Q: What does hybrid DFT (HSE06) give for the Ga-vacancy pair (Ga_In–Va_In) in cubic In2O3 (6-fold O-coordinated In site (mean distance 2.19 Å) and 6-fold O-coordinated In site (mean distance 2.19 Å), total magnetic moment 0 μB for q = -1 and 1 μB for q = -2, metastable configuration for q = -1) (remark: a lower electronic state was found; one charge is never the lowest (negative U); one vibration describes it poorly; such values missed their lab check)?
A: The dimensionless Huang–Rhys coupling constant S for the defect relaxing in charge state -1 from its charge -2 geometry is 47, the effective phonon energy at charge -1, -1/-2 configuration coordinate is 55 meV and the effective phonon energy at charge -2, -1/-2 configuration coordinate is 28 meV.

Task: estimate the HISS result for B on the Ge site in alpha-quartz GeO2 (total spin moment of 1 μB in the 0 charge state and 0 μB in the -1 charge state) (remark: one vibration describes it poorly; such values missed their lab check).
Answer: dimensionless Huang–Rhys coupling constant S for the defect relaxing in charge state 0 from its charge -1 geometry 63, effective phonon energy at charge 0, 0/-1 configuration coordinate 22 meV, dimensionless Huang–Rhys coupling constant S for the defect relaxing in charge state -1 from its charge 0 geometry 41, effective phonon energy at charge -1, 0/-1 configuration coordinate 55 meV and 0 K emission peak width (FWHM) for capture of a CBM electron by the 0 charge state 0.47 eV

Task: estimate the DFT (r2SCAN) result for P on the Si site in sinoite (N2OSi2) (total spin moment of 1 μB in the 0 charge state and 0 μB in the -1 charge state) (remark: one charge is never the lowest (negative U); it has rearranged away from the named sites; one vibration describes it poorly; such values missed their lab check).
Answer: dimensionless Huang–Rhys coupling constant S for the defect relaxing in charge state 0 from its charge -1 geometry 40, effective phonon energy at charge 0, 0/-1 configuration coordinate 55 meV, dimensionless Huang–Rhys coupling constant S for the defect relaxing in charge state -1 from its charge 0 geometry 53, effective phonon energy at charge -1, 0/-1 configuration coordinate 41 meV and photoluminescence linewidth at 0 K for recombination of a valence-band hole with the defect in charge state -1 0.46 eV

Task: estimate the DFT (r2SCAN) result for F on the O site in zircon-type HfO4Si (total spin moment of 0 μB in the +1 charge state and 1 μB in the 0 charge state) (remark: one charge is never the lowest (negative U); one vibration describes it poorly; from an extrapolated curve; such values missed their lab check).
Answer: dimensionless Huang–Rhys coupling constant S for the defect relaxing in charge state 0 from its charge +1 geometry 50